Simulation summary

Y₂Co₂Ni₁₅ [R-3m, no. 166] by r²SCAN + spin-orbit coupling -> local orbital moment on Y for spin quantisation along the c axis -0.007 μ_B, yttrium orbital moment m_orb for S ∥ a -0.007 μ_B
VMnNiPt [Pmmm] by r²SCAN + spin-orbit coupling -> local orbital moment on Mn for spin quantisation along the c axis 0.021 μ_B, local orbital moment on Ni for spin quantisation along the c axis 0.000 μ_B, vanadium orbital moment m_orb for S ∥ a -0.021 μ_B, manganese orbital moment m_orb for S ∥ a 0.015 μ_B
Sr₂CoIr [R3m, no. 160] by r²SCAN + spin-orbit coupling -> local orbital moment on Ir for spin quantisation along the c axis 0.011 μ_B, iridium orbital moment m_orb for S ∥ a 0.106 μ_B
Fe₅Pt₆Al [Cmmm, no. 65] by r²SCAN + spin-orbit coupling -> aluminum orbital moment m_orb for S ∥ a -0.006 μ_B
GdYZn2As2O2 [P4mm] by r²SCAN + spin-orbit coupling -> local orbital moment on Gd for spin quantisation along the c axis 0.018 μ_B, gadolinium orbital moment m_orb for S ∥ a 0.017 μ_B
Ca₂MnNi₄As₃ [P-4m2, no. 115] by r²SCAN + spin-orbit coupling -> local orbital moment on Mn for spin quantisation along the c axis 0.019 μ_B, manganese orbital moment m_orb for S ∥ a 0.016 μ_B
FeCo₄Ir [P4/mmm, no. 123] by r²SCAN + spin-orbit coupling -> local orbital moment on Fe for spin quantisation along the c axis 0.049 μ_B, local orbital moment on Ir for spin quantisation along the c axis 0.161 μ_B, iron orbital moment m_orb for S ∥ a 0.051 μ_B, iridium orbital moment m_orb for S ∥ a 0.169 μ_B
Zr₂FeSi [Amm2, no. 38] by r²SCAN + spin-orbit coupling -> local orbital moment on Fe for spin quantisation along the c axis 0.045 μ_B, Fe orbital moment for magnetization along the b axis 0.047 μ_B
Li2SrMnCl6 [R3] by r²SCAN + spin-orbit coupling -> local orbital moment on Mn for spin quantisation along the c axis 0.004 μ_B, manganese orbital moment m_orb for S ∥ a 0.004 μ_B
Hf₆FeGe₂ [P-62m, no. 189] by r²SCAN + spin-orbit coupling -> local orbital moment on Fe for spin quantisation along the c axis 0.044 μ_B
MnRh₄Al₃ [I4/mmm, no. 139] by r²SCAN + spin-orbit coupling -> local orbital moment on Mn for spin quantisation along the c axis 0.019 μ_B, local orbital moment on Rh for spin quantisation along the c axis 0.004 μ_B, manganese orbital moment m_orb for S ∥ a 0.017 μ_B, rhodium orbital moment m_orb for S ∥ a 0.004 μ_B
FrYMnSe₃ [Cmcm, no. 63] by r²SCAN + spin-orbit coupling -> m_orb(Mn) for M ∥ [0.05 1 0] 0.020 μ_B, m_orb(Mn) for M ∥ [1 0 0] 0.018 μ_B
antiperovskite Mn₃InN [Pm-3m, no. 221] by r²SCAN + spin-orbit coupling -> local orbital moment on Mn for spin quantisation along the c axis 0.011 μ_B, manganese orbital moment m_orb for S ∥ a 0.010 μ_B
ScMnCoGe₂ [I-4m2, no. 119] by r²SCAN + spin-orbit coupling -> local orbital moment on Sc for spin quantisation along the c axis -0.003 μ_B, local orbital moment on Mn for spin quantisation along the c axis 0.018 μ_B, scandium orbital moment m_orb for S ∥ a -0.008 μ_B, manganese orbital moment m_orb for S ∥ a 0.019 μ_B
Mn₃FePt₁₂ [P4/mmm, no. 123] by r²SCAN + spin-orbit coupling -> local orbital moment on Fe for spin quantisation along the c axis 0.067 μ_B, iron orbital moment m_orb for S ∥ a 0.060 μ_B
Fe₂PtGe [P4/mmm, no. 123] by r²SCAN + spin-orbit coupling -> local orbital moment on Fe for spin quantisation along the c axis 0.048 μ_B, iron orbital moment m_orb for S ∥ a 0.057 μ_B
Rb₃Tl₃CrCl₈ [C2/m, no. 12] by r²SCAN + spin-orbit coupling -> local orbital moment on Cr for spin quantisation along the c axis -0.009 μ_B
Ni4Pd3Pt2 [C2/m] by r²SCAN + spin-orbit coupling -> m_orb(Pt) for M ∥ [1 0 0.08] 0.129 μ_B, m_orb(Pt) for M ∥ [0.18 0 1] 0.128 μ_B
Y₂Mg₂Co [C2/c, no. 15] by r²SCAN + spin-orbit coupling -> Y orbital moment for magnetization along the b axis -0.002 μ_B, Co orbital moment for magnetization along the b axis 0.065 μ_B, m_orb(Y) for M ∥ [0.38 0 1] -0.004 μ_B, m_orb(Co) for M ∥ [0.38 0 1] 0.059 μ_B
Ba₂AlRuO₆ [R-3m, no. 166] by r²SCAN + spin-orbit coupling -> local orbital moment on Ru for spin quantisation along the c axis -0.009 μ_B, ruthenium orbital moment m_orb for S ∥ a -0.013 μ_B
Mn₂NiZnN [P4/mmm, no. 123] by r²SCAN + spin-orbit coupling -> local orbital moment on Mn for spin quantisation along the c axis 0.010 μ_B, manganese orbital moment m_orb for S ∥ a 0.005 μ_B
MnNiRhPt [Pmmm, no. 47] by r²SCAN + spin-orbit coupling -> rhodium orbital moment m_orb for S ∥ a 0.039 μ_B, platinum orbital moment m_orb for S ∥ a 0.027 μ_B
Nb2CrRh9 [P4/mmm] by r²SCAN + spin-orbit coupling -> local orbital moment on Cr for spin quantisation along the c axis 0.000 μ_B, m_orb(Cr) for M ∥ [110] -0.011 μ_B
VRuGe [P-3m1, no. 164] by r²SCAN + spin-orbit coupling -> m_orb(Ru) for M ∥ [120] 0.013 μ_B
Mn₂Co₅SnB₂ [P4/mbm, no. 127] by r²SCAN + spin-orbit coupling -> local orbital moment on Mn for spin quantisation along the c axis 0.013 μ_B, local orbital moment on Sn for spin quantisation along the c axis 0.006 μ_B, manganese orbital moment m_orb for S ∥ a 0.014 μ_B
LiTl₂MnF₆ [I4/mmm, no. 139] by r²SCAN + spin-orbit coupling -> manganese orbital moment m_orb for S ∥ a -0.004 μ_B
Na₂Cr₂TiSe₆ [C2/m, no. 12] by r²SCAN + spin-orbit coupling -> m_orb(Cr) for M ∥ [1 0 −0.47] 0.003 μ_B, Cr orbital moment for magnetization along the b axis 0.001 μ_B
MgMnGa [P2₁/m, no. 11] by r²SCAN + spin-orbit coupling -> m_orb(Mn) for M ∥ [1 0 0.68] 0.012 μ_B, Mn orbital moment for magnetization along the b axis 0.011 μ_B
K₂EuBe₂F₈ [R-3m, no. 166] by r²SCAN + spin-orbit coupling -> local orbital moment on Eu for spin quantisation along the c axis 0.008 μ_B, europium orbital moment m_orb for S ∥ a 0.008 μ_B
MnPt₃Zn₂ [P4/mmm, no. 123] by r²SCAN + spin-orbit coupling -> local orbital moment on Mn for spin quantisation along the c axis 0.031 μ_B, manganese orbital moment m_orb for S ∥ a 0.025 μ_B
MnPt₁₂In₃ [P4/mmm, no. 123] by r²SCAN + spin-orbit coupling -> local orbital moment on Mn for spin quantisation along the c axis 0.029 μ_B, m_orb(Mn) for M ∥ [110] 0.031 μ_B
TaNiVS₄ [Imma, no. 74] by r²SCAN + spin-orbit coupling -> Ta orbital moment for magnetization along the b axis -0.030 μ_B